Calculated properties

C8H6ClF3N2O4 (space group P-1, no. 2)
functional: r²SCAN+rVV10
elastic constant (C45): 0.2 GPa
elastic constant (C46): 0.0 GPa
elastic constant (C56): 1.0 GPa

CdBeSe2 (space group Pna21, no. 33)
functional: DFT (r2SCAN)
elastic constant (C11): 98.4 GPa
elastic constant (C12): 48.3 GPa
elastic constant (C13): 34.6 GPa
elastic constant (C22): 107 GPa
elastic constant (C23): 40.9 GPa
elastic constant (C33): 122 GPa

Ca2HfZrSb4 (space group P2/m, no. 10)
functional: r²SCAN+rVV10
elastic constant (C44): 51.4 GPa
elastic constant (C55): 51.2 GPa
elastic constant (C66): 37.8 GPa
elastic constant (C15): -21.0 GPa
elastic constant (C25): 21.3 GPa
elastic constant (C35): 0.0 GPa

WMoCr2 (space group P4/mmm, no. 123)
functional: DFT (r2SCAN)
elastic constant (C11): 429 GPa
elastic constant (C12): 211 GPa
elastic constant (C13): 145 GPa
elastic constant (C33): 499 GPa
elastic constant (C44): 109 GPa
elastic constant (C66): 176 GPa